Calculated properties

Cd2MnHgTe4 (cadmium manganese mercury telluride) (Pmm2, No. 25) by HSE06 hybrid DFT -> theoretical widest DOS gap near the Fermi level E_F 1.419 eV, theoretical electronic gap between occupied and empty levels 1.419 eV, maximum site-projected spin moment 4.601 Bohr magnetons